DFT results

Formula & Space group & System & Functional & Remark & Result \\
\hline
Y2ZnO4 & R3m & -3% biaxial strain in the (11-20) plane & PET-OMat-S (machine-learned potential) & - & elastic strain energy 11.26 meV atom⁻¹; average in-plane normal stress (+ tensile, − compressive) -3.968 GPa \\
VNb2TaO8 & Pm, no. 6 & +6.75% shear strain between [010] and [100] & MACE-MPA-0 (machine-learned potential) & - & elastic strain energy 11.18 meV atom⁻¹; tangential stress 4.469 GPa \\
CoNi4Si10 & R-3m, no. 166 & -3% uniaxial strain along [0001], other dimensions held & MACE-MPA-0 (machine-learned potential) & - & elastic strain energy 11.25 meV atom⁻¹; longitudinal stress in uniaxial tension (+) or compression (−) -9.536 GPa \\
TiGeO4 & Cmmm & -1% biaxial strain in the (100) plane & PET-MAD-S 1.6 (machine-learned potential) & - & elastic strain energy 3.867 meV atom⁻¹; average in-plane normal stress (+ tensile, − compressive) -6.321 GPa \\
KYAg8 & C2/m & -1.5% biaxial strain in the (001) plane & DFT-PBE & doubtful & elastic strain energy 1.029 meV atom⁻¹ \\
cubic LaAlO3 & Pm-3m & +1.6% uniaxial strain along [111], other dimensions held & DFT-r2SCAN & - & elastic strain energy 3.459 meV atom⁻¹; longitudinal stress in uniaxial tension (+) or compression (−) 6.707 GPa \\
tantalum disulphide (TaS2) & - & freestanding sheet, +1.5% biaxial strain in its plane & PET-MAD-S 1.6 (machine-learned potential) & - & elastic strain energy 5.630 meV atom⁻¹; average in-plane stress (tensile positive) 1.849 N/m \\
sodium ferrite (NaFeO2) & C2/m, no. 12 & +1% uniaxial strain along [001] & DFT-r2SCAN & doubtful & elastic strain energy 0.484 meV atom⁻¹; longitudinal stress in uniaxial tension (+) or compression (−) 1.706 GPa \\